First-principles data

formula, symmetry, case, theory, remark, result
clean InP(111)A-2×2, -, "reaction GaCl3(g) → GaCl2* + Cl* (dissociative adsorption; GaCl2 goes to the P atom and Cl to the In atom) at two bonded surface atoms (bare In and bare P), 1.80 nm² cell", transition-state theory on r2SCAN+rVV10, this method missed its lab check on barriers, "lg(k/s⁻¹), adsorbed state → TS, at 400 °C 11.5; lg(k/s⁻¹), adsorbed state → TS, at 550 °C 11.7; lg(k/s⁻¹), adsorbed state → TS, at 700 °C 11.8"
OH-terminated α-Al2O3(0001) with 15.3 bridging OH nm⁻², -, "band of the rock of CH3 bonded to Si (the 2nd highest in wavenumber of 3 such; 2 modes per cell) at the reacting site before the step O-SiMe3* + Al2Me6 → O-Al2Me5* + SiMe4 (earlier: SiMe3(NMe2) binds at O-H and loses NMe2 as HNMe2), in-plane cell area of 1.4 nm²", DFT (PBEsol), "not checked against measurements; rough, from few k-points", "infrared band strength per cell, summed over the two in-plane axes 430 km/mol"
La2Si2O7 (amorphous), -, "one N2 molecule, static structure, most stable location in one simulation box, center-to-nearest-atom distance in undisturbed glass: 2.59 Å, shortest contact: N···O 2.62 Å", r2SCAN+rVV10, a learned potential made the glass; a lower site may be missing, maximum guest harmonic frequency in the frozen-host approximation 2470 1/cm; 2nd highest harmonic vibrational wavenumber of the guest in the rigid glass 220 1/cm; 3rd highest guest harmonic frequency in the frozen-host approximation 200 1/cm; 4th highest harmonic normal-mode frequency of the gas species with the glass network fixed 180 1/cm; 5th highest harmonic normal-mode frequency of the gas species with the glass network fixed 160 1/cm; 6th highest harmonic normal-mode frequency of the gas species with the glass network fixed 100 1/cm
amorphous In-Ga-Zn oxide (In:Ga:Zn = 1:1:2), -, "O atom (bonded to 2 Ga and 1 Zn; 3.58 Å from the defect) at interstitial H (charge -1; as H on metal; nearest metals Ga at 1.7 Å, In at 1.9 Å, Zn at 2.8 Å, Zn at 2.9 Å and Zn at 3.2 Å)", r2SCAN meta-GGA, "not checked against measurements; a learned potential made the glass; usually not the lowest form at this charge; without the cell's charged background, about 0.2 eV higher per unit of positive charge; with the core hole its sign may differ", initial-state O 1s core-level shift (CLS) from the mean O binding energy in the defect-free film 0.17 eV; initial-state O 1s core-level binding energy shift relative to the same atom in the defect-free structure 0.02 eV
"Re_5 on Si(111):CH3, one CH3 per outermost Si atom", -, "lowest-energy geometry found, no chemical reaction with the support", DFT (PBEsol), the same calculation in r2SCAN+rVV10 missed its lab check; may include a change of the surface itself; rests on an intact structure that is metastable against reacting with the surface, ΔE for detaching one adatom to infinite separation on the surface 6.16 eV
Si–O bond cleavage in water of the SiON model cluster Si(NH2)3–OSiH3 by HF with added H3PO4, -, "associative mechanism, 3 additional explicit waters, preformed etchant complex at 1 mol/L", PBE0-D3(BJ)/SMD//B3LYP-D4, "this method missed its lab check; in ωB97M-V/SMD it lies below a neighboring minimum, so is no barrier from that side", ΔG(separated reactants → H-transfer TS3) at 25 °C -67.2 kJ/mol
Si/Ti-terminated Ti5Si3(0001) with adsorbed CH3F, -, -, optB88-vdW//rev-vdW-DF2, the same calculation in rev-vdW-DF2 missed its lab check; the program warned about an electronic state, "adsorption energy (negative values indicate binding) -0.62 eV; reaction energy to form it from the gases CH4, HF and H2 0.45 eV"
Mo3Si, Pm-3n, interstitial V, PBEsol on r2SCAN geometries, not checked against measurements, V defect formation energy (reference: elemental bulk V) 6.21 eV
monoclinic HfO2, P21/c, "C on O's site next to W on Hf's site, charge -1, spin 1/2, on the O site with 4 Hf at a mean 2.20 Å, about C1 symmetry, nucleus: O with 1 W at 2.14 Å and 3 Hf at 2.15 to 2.29 Å, 2.14 Å from the atom with the most spin", HSE06 hybrid DFT, -, a_iso(¹⁷O) -4.67 MHz; ¹⁷O dipolar hyperfine coupling T (A∥ = a_iso + 2T) -3.58 MHz; ¹⁷O quadrupolar coupling constant CQ -1.56 MHz; EFG asymmetry parameter η 0.31; net spin within the atom's Voronoi cell 0.029 electrons; net p-electron spin within the atom's projector augmented-wave sphere 0.007 electrons
HfZrO4, P21, "Br at the O position, ordered alloy structure, 2a position with a local environment of 2 Zr, 1 Hf and 1 O at distances averaging 2.21 Å, each μ fixed at its elemental reference value", HSE06 hybrid DFT, not checked against measurements, "formation energy for EF in the middle of the band gap 5.74 eV; energetically most favorable charge state, Fermi level halfway between VBM and CBM 1 e; formation energy (charge +1, Fermi level at VBM) 2.87 eV; formation energy (charge 0, Fermi level at VBM) 7.87 eV"
ScAl, Pm-3m, sulfur trapped by the scandium vacancy, RPBE on rescaled r2SCAN geometries, not checked against measurements, log10 of the vacancy-to-host-atom ratio at which half of the sulfur is trapped at 100 °C -8.4; log10 of the vacancy-to-host-atom ratio at which half of the sulfur is trapped at 400 °C -5.3; log10 of the vacancy-to-host-atom ratio at which half of the sulfur is trapped at 800 °C -3.9
a-Ta2O5 with OH coverage of 4.7 nm⁻², -, "surface Ta atom (bonded to 6 O; 3.8 Å below the adsorbate-free surface's top heavy atom) beside intact adsorbed MoO2Cl2, coverage 0.79 × 10¹⁴ cm⁻²", r2SCAN on r2SCAN+rVV10 geometries, "one small patch, and a learned potential made the glass; the surface is metastable, as it has a lower form", "Bader effective charge of tantalum in the ground state 2.93 e; Bader atomic charge q(Ta) in the core-hole final state, hole charge counted 2.81 e"